At the PBEsol (partly with r2SCAN force constants) + T-matrix and Boltzmann transport level, a silicon-on-zinc substitution (Si(Zn)) in ZnInGaO4 (space group R3m, #160) (ordered host, 1×10²⁰ defects per cm³ in charge state +2, excluding free-carrier scattering) (remark: the same calculation in r2SCAN missed its lab check on dopants that give free carriers; the real, disordered material conducts heat much less well) shows a mean phonon-defect scattering rate from the mass change alone (1.5 THz) of 0.18 ns⁻¹.
At the r2SCAN ΔSCF on r2SCAN+rVV10 geometries level, a C atom (bonded to 3 H and C; one of 6 alike) of intact adsorbed 2,2,6,6-tetramethyl-3,5-heptanedione (enol) on amorphous Al2O3 with 7.2 OH groups/nm² (adsorbate coverage of 0.45 per nm²) (remark: not checked against measurements; one small patch, and a learned potential made the glass; the surface is metastable, as it has a lower form) shows a core-level C 1s binding-energy shift (relative to C bonded to 3 H and C in gaseous Hthd, a mean over 6 such atoms) of -0.29 eV, an initial-state part of the C 1s shift (relative to C bonded to 3 H and C in gaseous Hthd, a mean over 6 such atoms) of 0.50 eV and a final-state (screening) part of the C 1s shift (relative to C bonded to 3 H and C in gaseous Hthd, a mean over 6 such atoms) of -0.79 eV.
At the HSE06+D3(BJ) level, H_i near the a-HfO2/1L-WS2 interface (monolayer WS2, 0.4 Å from interface 2, O CN = 1 at q = +1, Hf CN = 1 at q = -1) (remark: one site in one model; one charge is only metastable; this method missed its lab check; includes rebonding) shows a vertical level above valence band of monolayer WS2 (charge 0 to +1) of 0.53 eV, a relaxation energy after the vertical transition (charge 0 to +1) of 3.67 eV and a mass-weighted displacement ΔQ between the charge states (+1/0) of 8.1 amu^½ Å.
According to ωB97M-V/SMD//B3LYP-D4, the first transition state in the aqueous cleavage of the Ge-O bond of Ge(OH)3-OH by H2O2 (keeping its O-O bond) (3 further explicit waters, etchant at 1 mol/L, associative path; at this point: Ge-O forms and H transfer) has a Ge-O Wiberg bond order (bond to the leaving group) of 0.67, an intrinsic atomic orbital charge on the central Ge of 1.73 e, an intrinsic atomic orbital charge on the leaving O of -0.83 e and a Ge-O Wiberg bond order (forming bond) of 0.37.